First-principles data

Formula, Case, Functional, Remark, Result
amorphous SiO2 slab terminated with OH at an areal density of 4.1 nm⁻², "etch step (*O)Si(OH)3 + H2O(g) → *OH + Si(OH)4(g) (H2O breaking the last Si-O back bond; once the site has reacted with 2 H2O), four-coordinate Si site, Si-O = 1.62/1.63/1.63/1.63 Å in the initial state, 1.63 Å bond dissociates, 1.45 nm² periodic cell", r²SCAN+rVV10, "one patch of a glass that a learned potential made; one site of one small amorphous model; the surface is metastable, as it has a lower form", zero-point energy term ΔZPE in the reaction barrier from the adsorbed state -0.08 eV; ΔE_ZPE of the transition state vs. separated reactants 0.03 eV; ΔE_ZPE of adsorption into the pre-reaction state 0.1 eV; ΔZPE of reaction (isolated reactants to isolated products) 0.00 eV
Si(110) with a single hydrogen atom chemisorbed on each first-layer silicon atom, "etch step (*Si)(*SiH)2Si(OH) + H2O(g) + H2O(g) → (*SiH)2Si(OH)2 + *SiH + H2O(g) (H2O breaking the Si-Si back bond, with a second H2O as the proton's relay), cell area 1.25 nm²", r²SCAN+rVV10, -, zero-point energy term ΔZPE in the reaction barrier from the adsorbed state -0.06 eV; ΔE_ZPE of the transition state vs. separated reactants 0.13 eV; ZPE correction to the coadsorption energy of both molecules before reaction 0.18 eV; ΔZPE of reaction (isolated reactants to isolated products) -0.01 eV